Computed values

Al2 Cu1 Nb1 (P4/mmm) by DFT (r2SCAN) → crystallographic density Dx 5.917 g cm⁻³, average nearest-neighbor distance ⟨dNN⟩ 2.731 Å, lattice parameter a 3.963 Å, lattice constant c 3.759 Å, average Cu-site bond length (12 nearest neighbors) 2.755 Å
scandium iodide (R-3), ε_biax = +3% in the (0001) plane by r²SCAN+D3(BJ) → frequency of the lowest Γ-point optical mode (negative values denote imaginary frequencies) 41.96 cm^-1